Computed values

Formula & Case & Theory & Remark & lg θ$_{eq}$ for molecular adsorption at 250 °C, with no reactions considered \\
\hline
a-HfO$_2$ (6.7 OH/nm²) & tetrakis(dimethylamido)hafnium adsorbed on a full inhibitor layer of FC6H4NH2 (bound by FC6H4NH2 + OH* → C6H5NF* + H2O; 3.3 per nm²), less one molecule per cell,, 1.19 nm² cell, gas at 10 Pa & transition-state theory on HSE06-D3(BJ)//r2SCAN+rVV10 & not checked against measurements; one patch of a glass that a learned potential made; with estimated vibrations & -3.5 \\
dried a-SiO$_2$ with strained, exposed Si sites and 1.4 free OH/nm² & methoxo(methyl)bis(methylcyclopentadienyl)hafnium adsorbed, 1.45 nm² cell, gas at 10 Pa & transition-state theory on rev-vdW-DF2//r2SCAN+rVV10 & not checked against measurements; one patch of a glass that a learned potential made; the slab has a lower form & -1.9 \\
β-Si$_3$N$_4$(0001) (surface coverage per nm²: 6.0 Cl, 6.0 NH) & HfCl4 adsorbed, 1.50 nm² cell, gas at 10 Pa & transition-state theory on rev-vdW-DF2//r2SCAN+rVV10 & not checked against measurements & -10.3 \\
hydroxylated hexagonal La$_2$O$_3$(0001) (10.0 OH/nm²) & tricarbonyl(trimethylenemethane)ruthenium adsorbed on a full inhibitor layer of aniline (bound by aniline + OH* → C6H6N* + H2O; 3.3 per nm²), 1.20 nm² cell, gas at 10 Pa & transition-state theory on ωB97M-V//r2SCAN+rVV10 & not checked against measurements; the slab has a lower form; the surface has many forms, and lower ones may exist; with estimated vibrations & -7.0 \\